DFT results

crystal, space group, method, theoretical E_gap [eV]
Cs₄AuInSn₃, Cc, r²SCAN, 0.67